DFT results

Li2Pd(SO4)2 [P-1] / r2SCAN / convex hull distance ΔE_hull 0.0 meV per atom / cohesive energy 4.36 eV/atom / crystal density 3.52 g/cm3
MgNiSb [Pnma] / r2SCAN / ratio of absorption cross-section to particle volume for a small sphere suspended in water at wavelengths of 400 to 700 nm 14 μm²/μm³ / ratio of absorption cross-section to particle volume for a small sphere suspended in water at wavelengths of 700 to 1350 nm 9.4 μm²/μm³
Pt2AuSi4 [R-3m] / r2SCAN (remark: elastically unstable) / crystal density 9.99 g/cm3
Ca2Y3Si3O13 [P63/m] / r2SCAN / in-plane (ab) electron effective mass 16 m₀ / electron effective mass along the c axis 3.1 m₀